Calculations on orthorhombic Zn3SeTe2 in Cmc21 (ε_biax = +4.5% in the (001) plane, all other strains zero) with DFT-PBE yield a mean distance to the closest neighbouring atom of 2.636 Å, a shortest Te nearest-neighbour distance of 2.679 Å and a largest Te–ligand distance in the first coordination shell of 2.765 Å.
Calculations on orthorhombic Ge7C in Amm2 with DFT-r2SCAN yield an E_f of 0.4 eV per atom.